Computed values

## CuAuInAlTe4 (space group I-4, No. 82), under biaxial strain of +1.6% in the (110) plane
r²SCAN+rVV10+SOC results
energy difference ΔE with respect to the unstrained lattice: 4.386 meV/atom
half-trace of the in-plane stress tensor (compression negative): 1.472 GPa

## Fe5Ga2Si (space group I4/mmm)
TASK results
average DOS within approximately ±0.2 eV of the Fermi level: 0.841 states/eV per atom
spin polarisation in the vicinity of the Fermi level: -64.49 %
largest single-site spin moment (m_max): 2.693 Bohr magnetons